First-principles data

compound; space group; case; functional; result
Ga₂MgSiN₄; I4̄2m; (102) face; GGA-PBEsol; E_surf 2.11 J/m²
SbSiTe₃; P3̄1m; -; HSE06+D3; formation energy from the elements -0.12 eV per atom
Ca₃CrZr₄As₈O₃₂; I4̄2m; -; B3LYP; "ρ 4.58 g/cc; energy above the lowest-energy combination of other phases 74 meV atom⁻¹"
MgS2O7; P-1; (01-1) surface; r²SCAN; E_surf 0.26 J/m²
Ca23CrSn4O32; P2/m; -; r2SCANh; volume 14.2 Å³ per atom
Pt₄Ce₃; R3̄; -; r²SCAN; calculated VBM–CBM gap 0.00 eV
Ag₅YBa₂S₆; C2/m; (311̄) face; r2SCAN+rVV10; VBM depth below vacuum 4.77 eV
zinc blende magnesium selenide; -; -; an optimally tuned hybrid (PBE-based); "tuned fraction of short-range exact exchange 43.6 %; WF spread Ω for the orbital used to tune the hybrid 2.15 Å²"